DFT results

We ran PET-MAD-S 1.6 (machine-learned potential) on RbAlPBr in Cc (+1% biaxial strain in the (100) plane) and found that its volume is 32.6 Å³/atom. When PbHgS$_2$ in R-3m is calculated with GGA-PBE, the elastic constant C11 is 76.49 GPa, the elastic constant C12 is 60.57 GPa, the elastic constant C13 is 45.59 GPa, the elastic constant C33 is 82.39 GPa and the elastic constant C44 is 1.88 GPa.